Simulation summary

Calculations on the MoIr3/Ge(001) interface with r²SCAN with HSE06 band edges (remark: this method failed its lab check) yield an electron barrier of 0.63 eV and a hole barrier of 0.02 eV.